Simulation summary

With r²SCAN+U shifted to the HSE06 gap, we obtain for triclinic Sr3Ga8Ti3O20 (P-1) a refractive index at 589 nm for light polarized at 35° to a of 1.06, a RI at 589 nm (vibration direction 37° from b) of 1.87 and a RI at 589 nm (vibration direction 54° from b) of 1.98.
Calculations on monoclinic Li2YNpCl8 (P2/m) with r²SCAN+rVV10 shifted to the HSE06 gap yield a refractive index at 589 nm for light polarized at 38° to a of 1.75, a principal index of refraction at λ = 589 nm with vibration direction 40° from c of 1.81 and a refractive index n_b at 589 nm of 1.85.
With r²SCAN+U+rVV10 shifted to the HSE06 gap, we obtain for Fr6Co2O5 (Cm) a principal index of refraction at λ = 589 nm with vibration direction 30° from c of 2.03, a refractive index n_b at 589 nm of 2.05 and a refractive index at 589 nm for light polarized at 36° to a of 2.11.
With r²SCAN+U shifted to the HSE06 gap, we obtain for K3CeNb2O8 (P-3m1) an ordinary index n_o at 589 nm (E ⊥ c) of 1.75 and a refractive index n in the crystallographic c direction at λ = 589 nm of 1.82.
Calculations on C6H8O4 (P1) with r²SCAN+rVV10 shifted to the HSE06 gap yield a refractive index at 589 nm for light polarized at 42° to a of 1.51, a RI at 589 nm (vibration direction 54° from b) of 1.59 and a principal index of refraction at λ = 589 nm with vibration direction 47° from c of 1.82.
Calculations on BiTaF8 (P21/m) with r²SCAN+rVV10 shifted to the HSE06 gap yield a principal index of refraction at λ = 589 nm with vibration direction 5° from c of 1.63, a refractive index at 589 nm for light polarized almost perpendicular to the bc plane of 1.65 and a refractive index n_b at 589 nm of 1.67.
With r²SCAN+rVV10 shifted to the HSE06 gap, we obtain for CsLi2HoI6 (R-3) an ordinary index n_o at 589 nm (E ⊥ c) of 1.91 and a refractive index n in the crystallographic c direction at λ = 589 nm of 1.89.
With r²SCAN shifted to the HSE06 gap + spin-orbit coupling, we obtain for K6U2Mo4O21 (P-1) a RI at 589 nm (vibration direction 23° from b) of 1.80, a refractive index at 589 nm for light polarized at 16° to a of 1.82 and a principal index of refraction at λ = 589 nm with vibration direction 36° from c of 1.85.
With r²SCAN+rVV10 shifted to the HSE06 gap, we obtain for monoclinic C8H5NO (P21/c) a refractive index at 589 nm for light polarized at 28° to a of 1.52, a refractive index n_b at 589 nm of 1.98 and a principal index of refraction at λ = 589 nm with vibration direction 30° from c of 2.19.
Calculations on AcCoAsO6 (C2) with r²SCAN+U shifted to the HSE06 gap yield a principal index of refraction at λ = 589 nm with vibration direction 18° from c of 2.16, a refractive index at 589 nm for light polarized at 19° to a of 2.32 and a refractive index n_b at 589 nm of 2.35.
With r²SCAN shifted to the HSE06 gap, we obtain for monoclinic Ag4CdSi2S7 (Cc) a refractive index n_b at 589 nm of 2.50, a refractive index at 589 nm for light polarized at 30° to a of 2.51 and a principal index of refraction at λ = 589 nm with vibration direction 33° from c of 2.58.
Calculations on monoclinic Ba3Zn6Si4TeO20 (C2/m) with r²SCAN shifted to the HSE06 gap yield a refractive index n_b at 589 nm of 1.75, a refractive index at 589 nm for light polarized at 16° to a of 1.76 and a principal index of refraction at λ = 589 nm with vibration direction 33° from c of 1.78.
Calculations on K3US4 (P2/c) with r²SCAN+rVV10 shifted to the HSE06 gap yield a n_a(589 nm) of 2.11, a refractive index n_b at 589 nm of 2.20 and an index of refraction at 589 nm for light polarized perpendicular to the ab-plane of 2.26.
With r²SCAN shifted to the HSE06 gap, we obtain for tetragonal K2PaNbO6 (P4mm) an ordinary index n_o at 589 nm (E ⊥ c) of 2.09 and a refractive index n in the crystallographic c direction at λ = 589 nm of 2.05.
Calculations on trigonal TbDyCu2O4 (P-3m1) with r²SCAN shifted to the HSE06 gap yield an ordinary index n_o at 589 nm (E ⊥ c) of 2.21 and a refractive index n in the crystallographic c direction at λ = 589 nm of 2.02.
With r²SCAN shifted to the HSE06 gap, we obtain for monoclinic AgCrO3F (C2/m) an index of refraction at 589 nm for light polarized perpendicular to the ab-plane of 2.04, a refractive index n_b at 589 nm of 2.41 and a n_a(589 nm) of 2.50.
Calculations on monoclinic C4H7NO6 (P21/c) with r²SCAN+rVV10 shifted to the HSE06 gap yield a principal index of refraction at λ = 589 nm with vibration direction 5° from c of 1.46, a refractive index n_b at 589 nm of 1.63 and a refractive index at 589 nm for light polarized almost perpendicular to the bc plane of 1.70.
With r²SCAN shifted to the HSE06 gap, we obtain for monoclinic LiBaAlAs2 (C2/m) a n_a(589 nm) of 3.22, a refractive index n_b at 589 nm of 3.48 and an index of refraction at 589 nm for light polarized perpendicular to the ab-plane of 3.59.
With r²SCAN+rVV10 shifted to the HSE06 gap, we obtain for monoclinic C4H6O4Zn (P21/c) a principal index of refraction at λ = 589 nm with vibration direction 45° from c of 1.51, a refractive index n_b at 589 nm of 1.58 and a refractive index at 589 nm for light polarized at 32° to a of 1.62.
With r²SCAN shifted to the HSE06 gap, we obtain for orthorhombic Li5TcN4 (Pmmn) a n_a(589 nm) of 2.47, a refractive index n_b at 589 nm of 2.52 and a refractive index n in the crystallographic c direction at λ = 589 nm of 2.37.
With r²SCAN shifted to the HSE06 gap, we obtain for La6N3S4Cl (Pnma) a n_a(589 nm) of 2.62, a refractive index n_b at 589 nm of 2.60 and a refractive index n in the crystallographic c direction at λ = 589 nm of 2.66.
With r²SCAN shifted to the HSE06 gap, we obtain for monoclinic LuP3O9 (Cc) a refractive index n_b at 589 nm of 1.57, a n(589 nm) nearly ⊥ ab of 1.57 and a refractive index at 589 nm for light polarized at 7° to a of 1.58.
Calculations on orthorhombic Rb2AsF5 (Cmcm) with r²SCAN shifted to the HSE06 gap yield a n_a(589 nm) of 1.58, a refractive index n_b at 589 nm of 1.51 and a refractive index n in the crystallographic c direction at λ = 589 nm of 1.57.
With r²SCAN+rVV10 shifted to the HSE06 gap, we obtain for Ba2N2Te (C2/m) a refractive index n_b at 589 nm of 2.69, a refractive index at 589 nm for light polarized almost perpendicular to the bc plane of 2.68 and a principal index of refraction at λ = 589 nm with vibration direction 4° from c of 2.61.
With r²SCAN shifted to the HSE06 gap, we obtain for hexagonal Ba4Sm4Zn3PtO15 (P63mc) an ordinary index n_o at 589 nm (E ⊥ c) of 2.08 and a refractive index n in the crystallographic c direction at λ = 589 nm of 2.10.
With r²SCAN shifted to the HSE06 gap, we obtain for BaSr4Co2N4 (P4/ncc) an ordinary index n_o at 589 nm (E ⊥ c) of 2.45 and a refractive index n in the crystallographic c direction at λ = 589 nm of 2.70.
With r²SCAN shifted to the HSE06 gap, we obtain for monoclinic Tl2FePu3O12 (C2/m) a refractive index at 589 nm for light polarized almost perpendicular to the bc plane of 2.66, a principal index of refraction at λ = 589 nm with vibration direction 5° from c of 2.76 and a refractive index n_b at 589 nm of 3.42.
With r²SCAN+rVV10 shifted to the HSE06 gap, we obtain for monoclinic Rb3Tl3AgCl8 (C2/m) a refractive index n_b at 589 nm of 1.91, a principal index of refraction at λ = 589 nm with vibration direction 60° from c of 1.95 and a refractive index at 589 nm for light polarized at 25° to a of 2.08.
With r²SCAN+rVV10 shifted to the HSE06 gap, we obtain for tetragonal Tl5Br4F (I4/mmm) an ordinary index n_o at 589 nm (E ⊥ c) of 2.35 and a refractive index n in the crystallographic c direction at λ = 589 nm of 2.42.
Calculations on monoclinic SrGa2TiO6 (C2/c) with r²SCAN shifted to the HSE06 gap yield a refractive index along a* (λ = 589 nm) of 1.81, a refractive index n_b at 589 nm of 1.84 and a refractive index n in the crystallographic c direction at λ = 589 nm of 1.90.
With r²SCAN shifted to the HSE06 gap, we obtain for Li4DyY3S8 (R-3m) an ordinary index n_o at 589 nm (E ⊥ c) of 2.47 and a refractive index n in the crystallographic c direction at λ = 589 nm of 2.36.
Calculations on orthorhombic GeOSe (I212121) with r²SCAN shifted to the HSE06 gap yield a n_a(589 nm) of 2.24, a refractive index n_b at 589 nm of 2.38 and a refractive index n in the crystallographic c direction at λ = 589 nm of 2.10.